We ran LAK on r²SCAN geometries on a Ga atom (bonded to 4 O; 3.25 Å from the defect) at interstitial H (charge -1; as a hydroxyl; nearest metals Ga at 2.6 Å, Zn at 2.6 Å, Zn at 2.7 Å, In at 3.0 Å and Ga at 3.2 Å) in amorphous InGaZnO4 (remark: such values missed their lab check; a learned potential made the glass; it may ionize in a larger cell; metals trap two of the electrons, and in HSE06 such forms are almost never as stable as charge +1; includes a lasting rearrangement of the glass) and found that its gallium-71 quadrupolar coupling C_Q is -26.5 MHz.